With r2SCAN, we obtain for the In–Lu complex (In_Hf–Lu_Hf) in monoclinic hafnium oxide (space group P21/c) (net spin 0 μB at charge 0 and 1 μB at charge -1) (remark: one charge is never the lowest (negative U); one vibration describes it poorly; the host also self-traps holes; from an extrapolated curve; such barriers missed their lab check, and real ones can be far lower) a classical hole trapping barrier from configuration-coordinate potential energy curves, defect charge -1 before capture of 0.58 eV and a Marcus barrier for valence-band hole capture by the -1 charge state of 0.58 eV.

With HSE06, we obtain for Ir on Al's site in ScAl7N8 (space group Cm) (an ordered alloy, on the 2a site with 4 N neighbours at a mean 1.91 Å) (remark: spin-orbit coupling matters here, and is left out; less sure for a partly filled d or f shell; a charge may not be stable; the host's gap may be too narrow) a (3-/4-) defect level above the top of the valence band of 5.19 eV and a (3-/4-) defect level below the bottom of the conduction band of 0.16 eV.